Computed values

Calculations on B2Ga2Al3P7 [R3m, #160] with PBEsol yield an elastic constant C13 of 51.88 GPa, an elastic constant C33 of 227.7 GPa, an elastic constant C44 of 49.46 GPa, a Poisson's ratio (Hill average) of 0.257, a Vickers hardness (empirical estimate) of 8.492 GPa and a longitudinal speed of sound in a polycrystal of 7.492 km/s.
Calculations on FeAs2O [Pmc21] with M08-HX yield a theoretical band gap of 3.89 eV.
With MS-PBEl, we obtain for CdRh2Pt [Cmmm, #65] (remark: doubtful: it includes the strain energy of another functional's geometry) a formation energy of 0.01 eV/atom.
Calculations on GeSiC [P3m1, #156] with PBEsol yield a density of states within about 0.2 eV of the Fermi level of 0.208 states/eV per atom.
Calculations on Ga2CuAsS2 [I-4m2, #119] with HISS yield a theoretical band gap of 1.70 eV.
Calculations on LiScS2 [P3m1, #156] with HISS+SOC yield a theoretical smallest direct gap of 4.342 eV.
With PBEsol, we obtain for In3TlBa4Sb4 [Cm, #8] a mean distance from Tl to its 3 nearest neighbours of 3.061 Å and a mean distance from In to its 3 nearest neighbours of 3.007 Å.
With vdW-DF3-opt1, we obtain for BaRu2GeAs [I4mm] a volume of 20.6 Å³/atom.
Calculations on Zr2PbGeS6Se2 [Cm] (at 4.5 GPa) with PBEsol0 yield a theoretical smallest direct gap of 1.765 eV.
Calculations on tetragonal zircon BiVO4 [I41/amd] with PBEsol yield a formation energy of -2.05 eV/atom.
With PBEsol+DMFT, we obtain for GaZn2Nb [P4/mmm, #123] (-2.25% strain applied along the [100] axis) a largest lasting moment of a d shell in the paramagnet of 0.022 μB, a largest instantaneous moment of a d shell of 1.722 μB and a mass enhancement of the quasiparticles of 1.081.
Calculations on Rb2H2Te [C2/c, #15] ((100) plane strained biaxially by +1.6%, remaining dimensions unchanged) with r2SCAN+D3(BJ)-ATM yield a theoretical smallest direct gap of 3.628 eV.
Calculations on Au2SiSe3 [Cc, #9] with r2SCAN yield a hole mass (harmonic mean over directions) of 0.641 m_e.
Calculations on ZnFe2Ti3 [P4/mmm, #123] (at a pressure of 2.5 GPa) with r2SCAN yield a lowest optical phonon at the zone centre (negative if imaginary) of 106.0 cm⁻¹.
Calculations on Al3InS6 [Cm] with PBEsol (remark: without LO-TO splitting) yield a highest zone-center phonon frequency of 514 cm-1.
With r2SCAN+rVV10, we obtain for In2Ag2Sb [P-3m1, #164] a formation energy of 0.08 eV/atom.